We ran transition-state theory on HSE06-D3(BJ)//r²SCAN+rVV10 on the reaction O-[C3H9Si]* + Co(iPr-amd)2 → O-Co(iPr-amd)* + [C3H9Si]iPr-amd (Co(iPr-amd)2 = bis(N,N'-diisopropylacetamidinato)cobalt) at a full inhibitor layer of (dimethylamino)trimethylsilane (bound by SiMe3(NMe2) + H* → SiC3H9* + C2H7N; 2.8 per nm²), less one molecule per cell, on amorphous SiO2 surface bearing 4.1 OH groups per nm² (1.45 nm² slab cell, gas phase at 10 Pa) (remark: not checked against measurements; a higher saddle may lie on the way; an unconfirmed saddle; one patch of a glass that a learned potential made; the slab has a lower form; with estimated vibrations) and found that its log10[k(250 °C)/s⁻¹] for the adsorbed precursor state reacting is -23.4.
We ran RPBE//r²SCAN+rVV10 on a full inhibitor layer of butanethiol (bound by BuSH → C4H9S* + ½ H2) on clean Ta(110) surface (surface cell area 1.23 nm², 5.7 molecules nm⁻²) (remark: r2SCAN+rVV10 missed its lab check on layers' densities and losses) and found that its mean reaction energy per molecule is -1.36 eV.